Simulation summary

Q: What does r2SCAN molecular dynamics give for the recoil ejection of HfBr from the surface of rearranged form of bare monoclinic HfO2(001), then modified (O replaced by 2 Br: 0.9 per nm²) (kick along the outward normal to the group HfBr as a whole with ligands that it shared with its neighbours, which has 5 Hf-O and 2 Br-Hf bonds to the surface and whose Hf lies 1.92 Å below the highest atom, 1.06 nm² cell at 0 K, one trajectory after a recoil of 20.49 eV)?
A: The polar angle of the HfBrO₂ flight direction upon escape from the surface is 40 °, the lateral center-of-mass kinetic energy of HfBrO₂ upon detachment from the surface is 1.15 eV, the kinetic energy of the HfBrO₂ group about its centre of mass as it comes free is 1.90 eV, the slab kinetic energy at the moment of HfBrO₂ escape is 2.45 eV and the greatest atomic displacement in the substrate at the instant the recoiling HfBrO₂ escapes is 1.69 Å.

Q: What does r2SCAN molecular dynamics give for the recoil ejection of Al from the surface of initially clean Al(110) with 6.7 Cl atoms added per nm² (Al launched straight out along the surface normal, E_recoil = 8.192 eV, 7×Al-Al + 2×Al-Cl bonds, 2.08 Å under the highest atom, A = 0.90 nm², T = 0 K, one run)?
A: The polar angle of the AlCl₂ flight direction upon escape from the surface is 0 °, the lateral center-of-mass kinetic energy of AlCl₂ upon detachment from the surface is 0.00 eV, the kinetic energy of the AlCl₂ group about its centre of mass as it comes free is 1.03 eV, the slab kinetic energy at the moment of AlCl₂ escape is 0.63 eV and the greatest atomic displacement in the substrate at the instant the recoiling AlCl₂ escapes is 0.67 Å.